DFT results

## O$_8$PuRa$_6$ (Fm-3m, No. 225)
r²SCAN+U results
electric field gradient V$_{zz}$ at Ra: 36.8 ×10²¹ V/m²
EFG asymmetry parameter η at the Ra site: 0.73

## F$_5$GaPb (I4/m, No. 87)
r²SCAN results
electron occupation of the 4p subshell per gallium atom: 0.6
VBM-referenced center of mass of the occupied Ga 4p partial DOS: -3.81 eV
electron occupation of the 2p subshell per fluorine atom: 5.6
VBM-referenced center of mass of the occupied F 2p partial DOS: -2.26 eV

## Hg$_2$Sb$_4$Sr$_3$ (C2/m, No. 12)
r²SCAN+rVV10 results
density of states at the Fermi level with spin-orbit coupling: 0.14 per eV per atom

## Pt$_7$Rh$_3$ (C2/m, No. 12)
r²SCAN results
average Bader charge of Rh: 0.27 e
average Bader charge of Pt: -0.11 e

## Cl$_5$K$_2$Tl$_3$ (C2/m, No. 12)
r²SCAN+rVV10 results
m$_e$* along b: 0.45 mₑ
effective electron mass at 2° to the c direction: 1.1 mₑ
electron mass in a direction 2° away from the perpendicular to the b–c plane: 13 mₑ

## AlCuMg$_{14}$ (P-6m2, No. 187)
r²SCAN results
Fermi-level density of states: 0.31 per eV per atom

## NbPV$_2$ (Cmcm, No. 63)
r²SCAN results
atomic volume: 14.0 Å³ per atom

## Au$_4$Ca$_3$Mg (P4/mmm, No. 123)
r²SCAN results
optical dielectric constant (real part, 633 nm): -8.1
imaginary relative permittivity (2nk) at 633 nm: 11